At the HSE06 level, the point defect Hf_Nb in NbW4Mo in Amm2, #38 (1 in 6) shows a density of electronic states g(E) within roughly 0.4 eV on either side of the Fermi level of 0.334 states/eV per atom.